formula & case & functional & remark & result \\
\hline
clean Si(001)-2×1, strained by +1.5% in its plane & neutral C atom on Si's site, lateral cell size 2.44 nm² & r²SCAN+rVV10 & - & mean length of the C atom's bonds to the host (in the top atomic layer) 1.85 Å; mean length of the C atom's bonds to the host (in the second atomic layer) 1.99 Å; mean length of the C atom's bonds to the host (in the third atomic layer (between the dimer rows)) 2.04 Å; mean length of the C atom's bonds to the host (in the third atomic layer (under a dimer row)) 1.97 Å; mean length of the C atom's bonds to the host (in the fourth atomic layer (between the dimer rows)) 2.04 Å; mean length of the C atom's bonds to the host (in the fourth atomic layer (under a dimer row)) 1.99 Å \\
clean (001) surface of germanium with 2×1 periodicity & reaction C (adatom) + Ge (top layer) → C (top layer) + Ge (adatom) (incorporation of an adatom), lateral cell area of 2.56 nm² & r²SCAN+rVV10 & includes a rearrangement of the surface & mean length of the bonds between carbon in the uppermost layer and neighbouring host atoms 2.05 Å \\